{"formula": "LiO9P3Sn", "sg": "P-1", "xc": "r2SCAN", "hole self-trapping energy [eV]": 1.13, "depth of the self-trapped hole's level [eV]": 2.85}
{"formula": "kyanite (Al2SiO5)", "sg": "P-1", "xc": "r2SCAN", "hole self-trapping energy [eV]": 0.81, "depth of the self-trapped hole's level [eV]": 2.27}
{"formula": "sodium indate", "sg": "R-3m", "xc": "r2SCAN", "hole self-trapping energy [eV]": 0.40, "depth of the self-trapped hole's level [eV]": 1.26}
{"formula": "O3SbTl", "sg": "P-31m", "xc": "r²SCAN+rVV10", "hole self-trapping energy [eV]": 0.44, "depth of the self-trapped hole's level [eV]": 1.43}
{"formula": "cesium magnesium chloride", "sg": "R-3m", "xc": "r²SCAN+rVV10", "hole self-trapping energy [eV]": 0.78, "depth of the self-trapped hole's level [eV]": 2.43}
{"formula": "AlO6ScY2", "sg": "P21/c", "xc": "r2SCAN", "hole self-trapping energy [eV]": 0.45, "depth of the self-trapped hole's level [eV]": 1.52}
{"formula": "ordered Sr0.125Ca0.875O", "sg": "Fm-3m", "xc": "r²SCAN+rVV10", "hole self-trapping energy [eV]": 0.33, "depth of the self-trapped hole's level [eV]": 1.05}
{"formula": "TlMgP3O9", "sg": "P-6c2", "xc": "r2SCAN", "hole self-trapping energy [eV]": 0.74, "depth of the self-trapped hole's level [eV]": 1.98}
{"formula": "zinc hexafluoroantimonate", "sg": "R-3", "xc": "r²SCAN+rVV10", "hole self-trapping energy [eV]": 1.45, "depth of the self-trapped hole's level [eV]": 3.43}
{"formula": "Ge3SiO8", "sg": "C2/m", "xc": "r2SCAN", "hole self-trapping energy [eV]": 0.12, "depth of the self-trapped hole's level [eV]": 0.88}
{"formula": "cubic perovskite cesium calcium chloride", "sg": "Pm-3m", "xc": "r²SCAN+rVV10", "hole self-trapping energy [eV]": 0.97, "depth of the self-trapped hole's level [eV]": 2.84, "hole hopping barrier [eV]": 0.25}
{"formula": "Cd2Cl2Cs3F5", "sg": "I4/mmm", "xc": "r2SCAN", "hole self-trapping energy [eV]": 0.70, "depth of the self-trapped hole's level [eV]": 1.80}
{"formula": "scheelite zirconium germanate", "xc": "r2SCAN", "hole self-trapping energy [eV]": 0.47, "depth of the self-trapped hole's level [eV]": 1.49}
{"formula": "AlBe3LiO5", "sg": "P3m1", "xc": "r2SCAN", "hole self-trapping energy [eV]": 0.92, "depth of the self-trapped hole's level [eV]": 2.49}
{"formula": "lithium tetrachlorozincate", "sg": "I-42m", "xc": "r2SCAN", "hole self-trapping energy [eV]": 0.92, "depth of the self-trapped hole's level [eV]": 2.64}
{"formula": "sodium hexafluoroniobate", "sg": "R-3", "xc": "r2SCAN", "hole self-trapping energy [eV]": 2.24, "depth of the self-trapped hole's level [eV]": 5.01}
{"formula": "kieserite (MgSO4·H2O)", "xc": "r2SCAN", "hole self-trapping energy [eV]": 0.90, "depth of the self-trapped hole's level [eV]": 2.27}
{"formula": "SrHf(BO3)2", "sg": "R-3", "xc": "r²SCAN+rVV10", "hole self-trapping energy [eV]": 0.88, "depth of the self-trapped hole's level [eV]": 2.26}
{"formula": "Ac2BrF5", "sg": "P-3", "xc": "r²SCAN+rVV10", "hole self-trapping energy [eV]": 0.98, "depth of the self-trapped hole's level [eV]": 2.55}
{"formula": "F8PbTh", "sg": "P-4", "xc": "r²SCAN+rVV10", "hole self-trapping energy [eV]": 1.49, "depth of the self-trapped hole's level [eV]": 3.68}
{"formula": "HK3MoO5", "sg": "Cc", "xc": "r2SCAN", "hole self-trapping energy [eV]": 1.05, "depth of the self-trapped hole's level [eV]": 2.22}
{"formula": "cubic CaSiO3 perovskite", "sg": "Pm-3m", "xc": "r²SCAN+rVV10", "hole self-trapping energy [eV]": 0.20, "depth of the self-trapped hole's level [eV]": 1.26}
{"formula": "triclinic magnesium pyroborate", "xc": "r2SCAN", "hole self-trapping energy [eV]": 1.12, "depth of the self-trapped hole's level [eV]": 2.52}
{"formula": "F8PbSn", "sg": "Cmmm", "xc": "r²SCAN+rVV10", "hole self-trapping energy [eV]": 1.45, "depth of the self-trapped hole's level [eV]": 3.23}
{"formula": "calcite-type scandium borate", "xc": "r2SCAN", "hole self-trapping energy [eV]": 0.73, "depth of the self-trapped hole's level [eV]": 1.94}
{"formula": "cubic barium zirconate", "xc": "r2SCAN", "hole self-trapping energy [eV]": 0.36, "depth of the self-trapped hole's level [eV]": 1.35}
{"formula": "Cl8N3Na9", "sg": "C2/m", "xc": "r2SCAN", "hole self-trapping energy [eV]": 0.68, "depth of the self-trapped hole's level [eV]": 1.90}
{"formula": "thallium hexafluoroantimonate", "sg": "R-3", "xc": "r2SCAN", "hole self-trapping energy [eV]": 1.25, "depth of the self-trapped hole's level [eV]": 2.98, "hole hopping barrier [eV]": 0.41}
{"formula": "CsO2Sc", "sg": "P63/mmc", "xc": "r²SCAN+rVV10", "hole self-trapping energy [eV]": 0.23, "depth of the self-trapped hole's level [eV]": 1.23}
{"formula": "zircon-type ScVO4", "sg": "I41/amd", "xc": "r²SCAN+rVV10", "hole self-trapping energy [eV]": 0.21, "depth of the self-trapped hole's level [eV]": 0.71}
{"formula": "delafossite CuO2Y", "sg": "R-3m", "xc": "r2SCAN", "hole self-trapping energy [eV]": 0.17}
{"formula": "thortveitite-type yttrium pyrosilicate", "xc": "r2SCAN", "hole self-trapping energy [eV]": 0.95, "depth of the self-trapped hole's level [eV]": 2.55}